Simulation summary

At the vdW-DF2 level, Mn2Fe3Co2Pt (space group C2/m) shows a density of states within about 0.2 eV of the Fermi level of 0.830 states/eV per atom, a spin polarisation near the Fermi level of 5.85 % and a largest spin moment on one atom of 2.899 μB.